{"formula": "barium fluoride", "sg": "No. 225", "case": "keeping the SrF2 lattice", "experiment": "unstrained BaF2 (fluorite, Fm-3m): smallest direct gap = 11.0 eV (single crystal, Γ15-Γ1 interband transition, above exciton peak, reflection spectra)", "xc": "vdW-DF-C09", "calculated E_g^dir [eV]": 7.531}